## monoclinic HfTa2Nb2 (C2/m, #12)
r2SCAN results
lowest optical phonon at the zone centre (negative if imaginary): 52.87 cm⁻¹

## monoclinic ordered Na0.5Li1.5SrO2 (Cm, #8)
r2SCAN results
mean electron mass: 0.46 electron masses

## trigonal RbScGeBr6 (P312, #149)
r2SCAN+D3(BJ) results
remark: doubtful
hole mass (harmonic mean over directions): 5.567 m_e

## rhombohedral Sc3In3AlN7 (R3m, #160)
PBEsol results
energy of formation: -0.93 eV per atom